Formula; Case; Method; Remark; Hf 4f7/2 binding energy (referenced to the vacuum level of the adsorbate-free surface, calibrated to one measured line) [eV]
bare, unpassivated (001) surface of the monoclinic polymorph of HfO2; "surface Hf atom (bonded to 5 O and H; 0.9 Å below the adsorbate-free surface's top heavy atom) beside reacted trisilylamine (split into H8NSi3 (on Hf and O) and H (on Hf)), adsorption density 0.95 nm⁻²"; HSE06 ΔSCF on r2SCAN+rVV10 geometries; "its lab check passed, but had no case like this; the surface is metastable, as it has a lower form; its calibration, in a metal, may not carry over; other products may be lower; less sure for a transition metal in a compound"; 21.83